First-principles data

Compound  Symmetry  Case  Functional  Remark  Ionization energy [eV]  observed
Cs₂NiBr₅(100) surface  No. 107  11.3 Å thick film  GGA-PBEsol  -  5.80  -
MgBe₂N₂(101̄1) surface  No. 164  13.6 Å thick film  HISS  -  4.97  -
LuScO3  P63/mmc  (11-20) surface, 7.0 Å film  vdW-DF-cx  -  4.77  -
NaFeO₆I(112̄0) surface  No. 149  7.5 Å thick film  HISS  doubtful  8.99  -
AlCl₃  No. 148  ultrathin sheet, 3 ML  r2SCAN+rVV10  -  8.26  -
Hf₂PtNiSi₂(112̄0) surface  No. 160  10.4 Å thick film  DFT-LDA  -  4.32  -
CsI₂Br(001) surface  No. 62  14.5 Å thick film  TASK  -  6.38  -
CdInSbSe  -  (112̄0)-oriented film, thickness ≈ 9 Å, indices referred to the ordered cell, As substituted for the outermost Sb  r2SCAN meta-GGA  -  5.43  -
MgSbSe2I  C2/m  (100) surface, 19.8 Å film  HSE06 hybrid DFT  -  5.88  -
CrSCl  No. 59  ultrathin sheet, 2 ML  HLE17  -  8.57  -
elpasolite Rb₂NaCrF₆(110) surface  -  11.9 Å thick film  r2SCAN+rVV10  -  5.28  -
Sr2SiO4  Fddd  (001) surface, 16.1 Å film  HSE06 hybrid DFT  -  6.78  -
Li₂TeI₆  -  ultrathin sheet  GGA-PBEsol  -  6.41  -
Pb2SnS3  Immm  (001) surface, 12.4 Å film  r2SCAN meta-GGA  -  4.03  -
Sn₃Si₆C(010) surface  No. 44  3.9 Å thick film  r2SCAN+D3(BJ)  -  4.87  -
Cd₃S₂Te(010) surface  No. 44  6.4 Å thick film  r2SCAN meta-GGA  -  5.37  -
ThS₂(311) surface  No. 225  11.9 Å thick film  PBEsol+SOC  -  5.39  -
Rb2TiBr4I2  C2/m  (010) surface, 3.7 Å film  AM05  -  5.64  -
Ge₂PtS₂Te₂  No. 12  ultrathin sheet, 2 ML  DFT-LDA  -  5.73  -
GeBiGaTe4  R3m  sheet, 1 layer  r2SCAN+rVV10  doubtful  4.87  -
β-PbO₂(001) surface  No. 136  8.5 Å thick film  SCAN  -  6.76  -
Ga4AlN3P2  C2  (100) surface, 7.7 Å film  GGA-PBEsol  doubtful: the cells may differ in a second way, such as a distortion that only some of them made, so their differences needn't come from the stated change  5.44  -
AgCuIn2S4  I-42m  (100) surface, 5.6 Å film  vdW-DF3-opt2  -  6.04  -
MgSbSe₂Br  -  (110)-oriented film, thickness ≈ 11 Å, indices referred to the ordered cell  WC  -  5.76  -
Ca2CdBi2  Cmc21  (100) surface, 4.7 Å film  HSE03+SOC  -  4.24  -
ordered Rb₀.₅Li₀.₅Br(100) surface  No. 129  10.0 Å thick film  GGA-PBEsol  -  6.28  -
ZnTe(100) surface  No. 136  11.1 Å thick film  r2SCAN meta-GGA  -  5.54  ZnTe (cubic): ionisation energy 5.76 eV (298 K, photoelectric threshold)
ScOI  -  ultrathin sheet  r2SCAN+SOC  -  5.88  -
MgSc₂MnO₆(112̄0) surface  No. 148  5.3 Å thick film  r2SCAN meta-GGA  -  6.19  -
Ba2SnBi2  Cmc21  (100) surface, 4.7 Å film  GGA-PBEsol  -  3.83  -
ordered Cd₀.₈Zn₀.₂S₀.₂Se₀.₈(112̄0) surface  No. 160  8.4 Å thick film  HSE06 hybrid DFT  -  6.34  -
ordered Sn₀.₅Ge₀.₅SSe  No. 11  ultrathin sheet, 4 ML  DFT-LDA  -  6.02  -